Calculated properties

When CH₃C(CH₂)CHC(CH₂)CH₂* + O* -> CH₃C(CH)CHC(CH₂)CH₂* + OH* on Ru (10-15) is calculated with rev-vdW-DF2, the r(C···H) of the scissile bond in the transition structure is 1.57 Å, the H-O bond length in the transition state (forming bond) is 1.25 Å, the abs(ν_imag) at the TS, rigid slab is 1643 cm^-1, the q_ads(TS), net Bader charge is -1.37 e and the ΔE_ZPE‡ for the forward reaction is -0.20 eV.